First-principles data

[r²SCAN on r²SCAN+rVV10 geometries] hexagonal La₂O₃ with a bare (0001) surface, N atom (bonded to 2 C, and to La of the surface) of intact adsorbed pyridine, surface coverage 0.83 nm⁻² (remark: a little less sure, as it converged slowly): q_Bader(N) with the core hole (hole charge included) = -1.19 e, Bader electron gain ΔN of the adsorbate in response to core ionization (overestimates the transferred charge) = 0.23
[r²SCAN] GaN, defect pair of a Ca-for-Ga substitution and the H interstitial, charge 0, atom: N with 3 Ga at 1.89 to 1.90 Å and 1 Ca at 2.22 Å, 2.2 Å from the defect: QTAIM atomic charge of N in the ground state = -1.67 e, change in N Bader charge relative to the perfect crystal = -0.06 e